Relaxed structures from a DFT study of an O vacancy near the interface of Al2O3 on In-terminated InAs(001)

They can include metastable forms and reference structures, such as a clean host or a free molecule. Learned potentials proposed many of the starting structures, and made any amorphous part.

A reaction's end (Al62As40H2In48O103), relaxed in HSE06:
255
Lattice="12.2171 0 0 0 12.2171 0 -0.1269 -0.2775 28.9809" pbc="T T T"
In 3.286 5.47 0.017
In 2.672 0.166 0.314
In 6.304 8.786 0.52
In 11.938 8.994 0.528
In 6.14 3.025 0.646
In 8.941 6.141 0.583
In 9.293 11.782 0.654
As 1.405 4.205 1.467
As 4.457 7.33 1.655
As 1.454 10.566 1.784
As 10.745 1.328 1.911
As 4.395 1.477 1.856
As 7.433 10.603 2.009
As 7.556 4.585 2.145
As 10.623 7.409 2.111
In 3.007 8.968 3.22
In 2.877 3.005 3.341
In 0.081 5.799 3.262
In 9.161 2.92 3.382
In 5.9 12.159 3.438
In 5.915 6.055 3.502
In 9.058 9.036 3.452
In 0.038 12.056 3.457
As 1.509 7.443 4.806
As 1.501 1.417 4.944
As 7.565 1.405 4.878
As 4.429 4.444 4.941
As 10.718 4.409 4.893
As 4.458 10.494 4.87
As 10.642 10.553 4.924
As 7.527 7.535 4.966
In 6.039 2.927 6.42
In 9.116 5.95 6.368
In 12.172 8.954 6.375
In 3.003 12.063 6.427
In 9.084 12.08 6.422
In 12.162 2.89 6.469
In 2.975 6.007 6.471
In 6.035 9.069 6.464
As 7.589 4.449 7.929
As 10.62 7.459 7.929
As 1.46 10.525 7.908
As 4.538 1.37 7.951
As 10.605 1.381 7.954
As 1.458 4.444 7.966
As 4.567 7.49 7.971
As 7.562 10.584 7.983
In 3.068 9.078 9.426
In 12.145 12.054 9.434
In 3.014 2.928 9.46
In 9.1 2.926 9.478
In 6.07 5.936 9.518
In 12.102 5.911 9.488
In 9.079 8.99 9.455
In 6.062 12.112 9.541
As 1.541 7.466 10.813
As 1.433 1.413 10.95
As 10.613 10.541 10.946
As 7.577 1.462 11.043
As 4.549 4.378 11.036
As 7.6 7.461 11.04
As 4.521 10.585 11.045
As 10.631 4.364 11.077
In 0.067 9.007 12.285
In 2.928 5.936 12.429
In 9.121 -0.108 12.479
In 3.015 0.017 12.498
In -0.038 2.835 12.636
In 9.128 5.925 12.601
In 6.029 8.977 12.551
In 6.062 2.91 12.689
As 10.957 7.415 13.803
As 1.346 10.703 13.863
As 4.361 7.473 13.972
As 7.561 10.615 13.952
As 1.58 4.365 14.085
As 10.657 1.245 14.194
As 4.475 1.363 14.217
As 7.482 4.581 14.209
In 9.361 9.069 15.009
In 2.939 9.325 15.293
In 8.759 2.618 15.355
In 0.061 5.905 15.533
H 8.353 7.733 15.541
In 3.58 3.464 15.645
In 11.997 11.703 15.73
In 5.927 11.856 15.667
In 5.531 5.854 15.795
O 7.213 1.325 15.995
O 4.712 9.995 16.134
O 11.03 9.901 16.23
O 6.524 7.575 16.728
O 10.979 5.091 16.795
O 1.354 6.835 17.038
O 1.199 0.148 17.197
O 4.103 7.212 17.233
Al 5.19 8.62 17.157
O 8.947 2.648 17.41
O 2.458 2.723 17.369
O 1.796 9.699 17.416
O 8.551 9.738 17.384
O 9.761 7.636 17.541
Al 8.001 8.02 17.556
Al 9.834 5.894 17.747
Al 7.283 1.332 17.754
O 11.498 1.852 17.816
O 8.185 5.296 17.831
Al 10.512 9.259 17.797
O 6.101 -0.032 17.896
Al 0.969 1.768 17.902
Al 2.815 6.338 17.948
Al 1.171 8.249 18.097
Al 1.883 11.215 18.344
O 8.673 0.491 18.484
Al 8.216 3.743 18.564
O 5.666 9.536 18.564
Al 8.671 10.997 18.589
Al 10.015 1.773 18.713
O 6.73 2.744 18.735
O 10.436 10.747 18.8
O 11.867 8.543 18.893
Al 5.109 11.174 18.93
O 3.457 11.532 18.869
Al 2.941 3.178 19.009
O 2.584 4.941 19.064
O 2.387 7.558 19.243
O 7.522 7.685 19.273
O 5.53 5.082 19.403
O 10.031 5.915 19.503
O 1.591 2.188 19.612
O 9.222 3.051 19.862
Al 6.356 6.479 19.88
O 0.808 11.559 19.859
Al 5.817 3.509 20.048
O 7.993 10.226 19.964
O 4.234 2.655 20.1
Al 6.544 9.128 20.169
Al 11.211 11.535 20.153
O 10.646 0.965 20.32
O 0.22 6.205 20.344
O 5.24 7.786 20.359
O 11.551 3.424 20.518
Al 11.579 7.86 20.533
Al 3.537 7.953 20.538
Al 11.115 5.059 20.559
Al 1.86 5.634 20.593
O 5.516 10.757 20.724
Al 9.048 6.608 20.849
O 9.843 8.167 20.964
Al 0.816 2.793 21.08
O 7.445 6.056 21.227
O 2.954 9.45 21.219
Al 1.53 -0.045 21.409
Al 10.09 2.396 21.376
Al 8.899 9.735 21.426
O 3.054 6.549 21.482
O 10.58 10.55 21.504
O 3.283 0.097 21.597
O 5.927 1.073 21.64
Al 4.231 1.638 21.633
O 6.699 3.567 21.579
O 1.703 4.209 21.671
O 10.097 5.533 21.893
O 0.262 8.315 21.915
O 7.325 8.797 21.914
Al 4.068 10.671 21.9
O 0.824 1.399 22.133
Al 6.587 11.725 22.223
O 8.763 1.664 22.346
O 0.814 10.951 22.436
O 8.257 11.152 22.357
Al 1.619 9.355 22.465
Al 7.069 2.157 22.611
Al 7.068 5.127 22.7
O 3.834 2.68 22.927
O 10.972 2.973 22.95
O 5.256 5.152 22.975
Al 4.016 6.406 22.954
Al 11.395 10.767 23.078
O 5.341 10.933 23.143
O 4.802 7.914 23.155
O 0.139 5.643 23.422
Al 6.512 8.145 23.357
Al 8.963 0.19 23.451
O 10.83 0.21 23.508
O 8.448 4.342 23.526
Al 1.507 4.606 23.461
Al 10.416 4.968 23.603
O 2.988 10.425 23.581
Al 12.049 1.696 23.673
O 7.142 0.572 23.78
Al 0.003 7.458 23.81
O 1.754 8.256 23.786
Al 4.783 3.713 23.91
O 7.206 6.607 23.928
O 2.877 5.607 24.082
O 6.346 2.844 24.178
O 11.465 9.38 24.156
O 1.065 3.147 24.319
O 10.458 6.732 24.294
Al 4.25 11.317 24.426
O 4.482 0.684 25.042
O 6.553 9.056 24.952
Al 2.59 9.209 25.035
O 8.91 11.327 24.954
Al 8.313 3.624 25.129
O 0.567 0.919 25.264
Al 6.481 1.265 25.33
O 10.044 4.162 25.352
O 4.475 4.422 25.544
Al 7.47 10.445 25.526
Al 7.22 6.369 25.709
O 0.406 7.58 25.671
Al 3.599 6.022 25.772
O 3.469 7.837 25.77
O 4.202 10.174 25.76
O 8.166 2.006 25.9
Al 1.298 2.453 25.914
Al 11.938 9.273 25.888
Al 10.359 6.86 26.018
O 1.388 10.191 25.98
Al 5.122 8.467 26.093
O 7.21 4.613 26.16
O 6.436 11.714 26.208
O 5.59 6.764 26.289
O 11.343 10.91 26.443
Al 0.629 11.789 26.429
O 8.639 7.077 26.46
Al 4.094 1.342 26.633
Al 9.662 11.171 26.562
O 5.636 2.188 26.714
O 2.741 2.299 26.776
Al 5.638 3.966 26.766
Al 10.907 4.045 26.87
O 10.657 8.407 26.868
O 8.394 9.952 26.932
O 11.425 5.73 27.004
O 0.199 3.164 27.058
O 2.382 5.714 27.064
Al 0.795 6.625 27.115
Al 5.112 10.946 27.105
Al 8.711 1.798 27.618
O 9.442 0.197 27.728
Al 9.069 8.555 27.748
O 5.508 9.34 27.676
O 4.047 -0.074 27.755
O 10.076 2.881 27.918
O 0.924 0.353 28.013
H 9.22 5.078 28.105
O 5.011 4.251 28.391
O 0.926 7.588 28.515
O 7.53 1.694 28.848
In 11.952 2.075 28.836
O 7.979 7.712 28.909
O 10.018 9.696 28.954
